First-principles data

When the strontium chromium vanadium oxide SrCrVO5 (space group C2/c) is calculated with r²SCAN, the Weiss temperature θW is -221 K.